DFT results

nevskite (BiSe) in P-3m1 by r²SCAN+rVV10 => shear modulus 18.5 GPa, modulus of elasticity 47.4 GPa, Poisson ratio (ν) 0.28, crystallographic density D_x 7.96 g cm⁻³, bulk modulus 32.5 GPa, A^U 2.0; vs expt.: density = 8.31 g/cm³ (nevskite, from X-ray cell)
Ni3Cu4Zn2 in C2/m by r²SCAN => shear modulus 60.3 GPa, modulus of elasticity 162 GPa, Poisson ratio (ν) 0.34, crystallographic density D_x 9.09 g cm⁻³, bulk modulus 172 GPa, A^U 1.9